Al1 Ge1 P1 Sr2 (P2_1/m, monoclinic), C_P center by r2SCAN+rVV10 with HSE06 band edges → number of unpaired spins in charge state 0 1, number of unpaired spins in charge state -1 0.00
B4 Ba1 O12 Sb2 (C2/c, monoclinic), B/Sb site exchange, charge: 0 by r2SCAN (remark: ends as another defect, in which an exchanged atom lies far from the site that it was given) → E_f (close antisite pair) 3.75 eV
cuprite (Cu2O), N_O-Cl_O complex by HSE06 (remark: Cl_O–N_O(-1) has rearranged away from the named sites; Cl_O–N_O can rearrange into a lower defect) → M_tot (q = -1) 1 μ_B
rock-salt LaP, v_P center by HSE06 (remark: further charges may be stable) → trap level Et − Ev (+3/+2) 0.13 eV, trap depth Ec − Et (+3/+2) 0.00 eV, trap level Et − Ev (+2/+1) 0.13 eV, trap depth Ec − Et (+2/+1) 0.00 eV, trap level Et − Ev (+1/0) 0.13 eV, trap depth Ec − Et (+1/0) 0.00 eV
Hf2 N2 S1 (Immm, orthorhombic), Hf_i center, growth conditions giving the lowest defect formation energy by r2SCAN with HSE06 band edges (remark: further charges may be stable) → E_form (EF at midgap) 1.58 eV
Ca2Ni3O8 (C2/m), (100) surface, ending in Ca over 4 O, from the bulk band edges by HSE06 → ionization potential 3.89 eV
P1 S4 Sn1 Tl1 (Pna2_1, orthorhombic), (100) face, S termination above S and Tl, from the bulk band edges by r2SCAN+rVV10 → ionization potential 5.40 eV
Cu2 Mg1 O4 (I4_1/a, tetragonal), O_i center by r2SCAN with HSE06 band edges → ZPL position for electron capture by a center of charge +1 1.15 eV, Franck-Condon shift dFC for capture of an electron by a center of charge +1 0.68 eV, luminescence band maximum for radiative capture of an electron by the defect with charge +1 0.47 eV, FWHM at room temperature of the luminescence from electron capture by a centre of charge +1 0.47 eV
K2CuF4 (Cmce), (100) surface, ending in F over K, from the bulk band edges by HSE06 → ionization potential 6.05 eV
V3.75Cr1.25Si3 (I4/mcm, tetragonal), random solid solution by r2SCAN → site-averaged size of the atomic-sphere spin moment on vanadium 0.44 μ_B, site-averaged size of the atomic-sphere spin moment on chromium 1.75 μ_B
SrHfO3 (Pnma), (001) surface, ending in 2 O over O by r2SCAN → outward shift δz of outer O atoms with respect to mid-slab -0.34 angstrom
Ag4P2S7 (C2/c), As on S's site, site 4e at 0 -0.0 0.25, in the growth that favours it most by r2SCAN with HSE06 band edges → E_form (EF at midgap) 1.16 eV
Mn5Si3-type Ti5Si3, isolated Pt solute atom by r2SCAN (remark: it replaces Si) → change in volume on solute incorporation 3.5 Å³ per solute atom
LiCa2C3H (P4/mbm), C vacancy, site 2d at 0 0.5 0, in the growth that favours it most by r2SCAN with HSE06 band edges → E_f(q = +2, EF = E_VBM) -0.59 eV, E_f(q = +1, EF = E_VBM) 0.37 eV, E_f(q = 0, EF = E_VBM) 1.49 eV, E_f(q = -1, EF = E_VBM) 3.07 eV, E_f(q = -2, EF = E_VBM) 4.86 eV
Ba3 Ca1 O9 Ru2 (P-3m1, trigonal), (01-12) face, a half-occupied layer of O termination above BaRu by r2SCAN → γ_surf 0.94 J/m2
C14H14BrNO5 (P2_1, monoclinic), F_O center, Wyckoff 2a, (x, y, z) = (0.46, 0.91, 0.18), μi fixed by the compound's decomposition products by r2SCAN+rVV10 with HSE06 band edges → E_form (EF at midgap) 0.88 eV
Mo1 Se4 W1 (P-6m2, hexagonal), F_Se center, 2g (0, 0, 0.37), in the defect's most favourable growth limit by r2SCAN+rVV10 with HSE06 band edges → E_f(q = +1, EF = E_VBM) 1.09 eV, E_f(q = 0, EF = E_VBM) 1.67 eV, E_f(q = -1, EF = E_VBM) 3.07 eV
MnFeAl4 (P4/mmm), (101) surface, ending in 2 Al over MnFe by r2SCAN → directionally averaged tensile surface stress 2.5 N/m
As4 Cu6 S12 Zn3 (R3, rhombohedral), (11-20) face, As termination above S and ZnS, from the bulk band edges by r2SCAN → ionization potential 5.04 eV
BaGe2F6 (C2/c), (001) surface, ending in F over F and F by r2SCAN → outward shift δz of outer F atoms with respect to mid-slab 0.01 angstrom
wurtzite AlN (P6_3mc, hexagonal), S_N-Li_Al complex by PBE0 → trap level Et − Ev (+2/+1) 0.79 eV, trap level Et − Ev (+1/0) 1.20 eV, trap level Et − Ev (0/-1) 1.69 eV
CaPtSi (P21/c), neutral Si vacancy, Si-rich by r2SCAN → E_f 2.38 eV
La2 O9 Si1 Ti2 (C2/m, monoclinic), (100) face, O termination above La, from the bulk band edges by HSE06 → electron affinity 2.96 eV
Ge2 S1 Te1 (P2_1/m, monoclinic), (001) face, S termination above Ge, from the bulk band edges by r2SCAN → ionization potential 4.81 eV
Mo6 S8 Tl1 (R-3, rhombohedral), (01-12) face, a half-occupied layer of S termination above Mo by r2SCAN → γ_surf 0.42 J/m2
LaCuSi (P63/mmc), (0001) surface, ending in half a plane of La over CuSi by r2SCAN → γ_surf 1.40 J/m2
Bi1 I3 (P-31m, trigonal), Cr_Bi center by r2SCAN+rVV10 with HSE06 band edges → trap level Et − Ev (0/-1) 1.95 eV, trap depth Ec − Et (0/-1) 0.94 eV
SmAg2Si2 (I4/mmm), (112) surface, ending in Si over SmAg2 by r2SCAN → γ_surf 1.18 J/m2
zinc-blende ZnTe (F-43m, cubic), diffusion of interstitial Al, +1 charge state by HSE06 → migration barrier in all three dimensions 1.02 eV
Bi2 Pt4 Sb2 Ti3 (I-42m, tetragonal), (101) face, a half-occupied layer of Bi termination above Pt by r2SCAN → average surface energy 1.32 J/m2, mean tensile surface stress τ (in-plane average) 1.3 N/m
Se2 Si1 (P-4m2, tetragonal) by HSE06 → calculated single-layer band gap 2.02 eV
SnHPO4 (P21/c), C on O's site, site 4e at 0.49 0.08 0.77, in equilibrium with the phases into which the crystal would decompose by r2SCAN+rVV10 with HSE06 band edges (remark: further charges may be stable) → E_f(q = +2, EF = E_VBM) 2.52 eV, E_f(q = +1, EF = E_VBM) 2.96 eV, E_f(q = 0, EF = E_VBM) 3.52 eV, E_f(q = -1, EF = E_VBM) 5.33 eV, E_f(q = -2, EF = E_VBM) 7.25 eV